rock-salt PbSe (Fm-3m), interstitial Mo; HSE06 (remark: a lower state may be missing; spin-orbit coupling matters here, and is left out; less sure for a partly filled d or f shell; a charge may not be stable; this method missed its lab check); E(4+/3+) - E$_{VBM}$: 0.23 eV; E$_{CBM}$ - E(4+/3+): 0.49 eV; E(3+/2+) - E$_{VBM}$: 0.44 eV; E$_{CBM}$ - E(3+/2+): 0.28 eV
cubic gallium arsenide, pair made of N substituting for As and Si substituting for Ga, in its lowest form at each charge; HSE06 (remark: the pair may not be bound); E(1+/1-) - E$_{VBM}$: 1.16 eV; pressure coefficient of the (+1/-1) transition level relative to the valence band maximum: 23 meV/GPa; pressure dependence of the (+1/-1) level depth below E$_C$, d(E$_C$ − E$_T$)/dP: 95 meV/GPa
zincite (zinc oxide), oxygen–zinc divacancy, net spin 1 μB at charge +1 and 0 μB at charge 0; r2SCAN (remark: one charge would lose its carrier to a band; this method missed its lab check); E(1+/0) - E$_{VBM}$: -0.01 eV; E$_{CBM}$ - E(1+/0): 1.27 eV
alpha-Al2O3 (R-3c), Ge on Al's site next to a vacancy of O, net spin 0 μB at charge +3 and 1 μB at charge +2, in a metastable form at charge +2; HISS (remark: one charge is never the lowest (negative U); the pair isn't bound at some charges; this method missed its lab check); E(3+/2+) - E$_{VBM}$: 3.56 eV; E$_{CBM}$ - E(3+/2+): 5.89 eV
ordered Mg$_{0.125}$Zn$_{0.875}$Se (F$\bar{4}$3m), O in an interstitial position, an ordered alloy; HSE06 (remark: a lower state may be missing; the host's gap may be too narrow; this method missed its lab check); E(0/2-) - E$_{VBM}$: 1.73 eV; E$_{CBM}$ - E(0/2-): 0.77 eV
β-Ga2O3 (C2/m), Li on Ga's site next to S on O's site, in its lowest form at each charge; HSE06 (remark: its two charges lie on unlike sites or axes; not checked against measurements); E(2+/0) - E$_{VBM}$: 2.45 eV; pressure coefficient of the (+2/0) transition level relative to the valence band maximum: -15 meV/GPa; pressure dependence of the (+2/0) level depth below E$_C$, d(E$_C$ − E$_T$)/dP: 62 meV/GPa
zinc-blende ZnSe (F-43m), Ag on Zn's site, net spin 1 μB at charge 0 and 0 μB at charge -1; r2SCAN (remark: this method missed its lab check); E(0/1-) - E$_{VBM}$: 0.28 eV; E$_{CBM}$ - E(0/1-): 1.59 eV; vs measured: ZnSe (F-43m): defect level above the valence band = 0.431 eV (for Ag, acceptor, approximate value, photoluminescence), defect level above the valence band = 431 meV (for Ag, acceptor, approximate value, unstrained ZnSe)
zinc-blende CdTe (F-43m), Sb on Cd's site; HSE06 (remark: a charge may not be stable; spin-orbit coupling matters here, and is left out); E(2+/1+) - E$_{VBM}$: 0.05 eV; E$_{CBM}$ - E(2+/1+): 1.53 eV
quartz (silica) (P3$_2$21), Tc substituting for Si, net spin 4 μB at charge -1 and 3 μB at charge -2; HISS (remark: this method missed its lab check); E(1-/2-) - E$_{VBM}$: 7.96 eV; E$_{CBM}$ - E(1-/2-): 1.01 eV
o-hafnium oxide (Pca2$_1$), As substituting for O, on the 4a site with 3 Hf + 1 O neighbours at a mean 2.21 Å; HSE06 (remark: an unsure finite-size correction; the host's gap may be too narrow; not checked against measurements); E(7+/5+) - E$_{VBM}$: 1.87 eV; E$_{CBM}$ - E(7+/5+): 4.23 eV
zirconium silicate (I4$_1$/amd), B substituting for Si; HSE06 (remark: a charge may not be stable; the carriers may be the host's own; the host's gap may be too narrow; not checked against measurements); E(2+/1+) - E$_{VBM}$: 0.21 eV; E$_{CBM}$ - E(2+/1+): 6.25 eV
antimonselite (antimony selenide), W in an interstitial position; DD-RSH-CAM (remark: a lower state may be missing; spin-orbit coupling matters here, and is left out; less sure for a partly filled d or f shell; a charge may not be stable; this method missed its lab check); E(2-/3-) - E$_{VBM}$: 1.20 eV; E$_{CBM}$ - E(2-/3-): 0.18 eV; E(3-/4-) - E$_{VBM}$: 1.23 eV; E$_{CBM}$ - E(3-/4-): 0.14 eV
galena (PbS) (Fm-3m), interstitial Au; HSE06 + a hydrogenic model with r²SCAN's band mass (remark: a lower state may be missing; spin-orbit coupling matters here, and is left out; less sure for a partly filled d or f shell; this method missed its lab check); E(1+/0) - E$_{VBM}$: 0.80 eV; E$_{CBM}$ - E(1+/0): 0.00 eV
extra Sc atom in organosilicate glass (SiCOH) with one methyl group to each Si, mean over cells' lowest sites; r2SCAN (remark: not checked against measurements; the glass is a bond-switching model); E(2+/1+) - E$_{VBM}$: 1.62 eV; E(1+/0) - E$_{VBM}$: 4.63 eV
monoclinic ZrO2 (P21/c), Sb on Zr's site, net spin 0 μB at charge +1 and 1 μB at charge 0; HISS (remark: one charge is never the lowest (negative U); this method missed its lab check); E(1+/0) - E$_{VBM}$: 4.30 eV; E$_{CBM}$ - E(1+/0): 1.84 eV
Si_W-V_Se defect pair in a free-standing 2H-WSe$_2$ monolayer; rev-vdW-DF2 (remark: such values missed their lab check); E(1-/2-) - E$_{VBM}$: 2.02 eV; E$_{CBM}$ - E(1-/2-): -0.42 eV; position of the -1/-2 defect transition level relative to E$_{vac}$: -3.29 eV